Simulation summary

| Formula | Case | Theory | Mo-O bond distance [Å] | Mo-Mo bond length (min) [Å] | Longest Mo-Mo bond distance [Å] | Mo(surface)-P(adsorbate) bond distance [Å] |
|---|---|---|---|---|---|---|
| Mo(110), with half a layer of O in threefold hollows (2×1) | surface Mo atom (bonded to O and 10 Mo, and to P of the adsorbate; 1.1 Å below the adsorbate-free surface's top heavy atom) beside intact adsorbed PH3, coverage 0.89 per nm² | r2SCAN+rVV10 | 2.15 | 2.60 | 3.25 | 2.50 |